Simulation summary

| formula | space group | method | result |
|---|---|---|---|
| Ba3Sn2 | P4/mbm | r2SCAN | Young's modulus 30 GPa |
| monoclinic Ni4CoO8 | C2/m | HSE06 | calculated band gap 1.68 eV |